With DFT-r2SCAN, we obtain for Hf3Sn2S8 [C2/m] a rigidity modulus of 19.5 GPa, a Young's modulus of elasticity of 47.7 GPa, a Poisson's ratio ν of 0.23, a density of 5.28 g cm⁻³, a bulk modulus under hydrostatic loading of 22.5 GPa and a universal anisotropy index A^U of 2.1.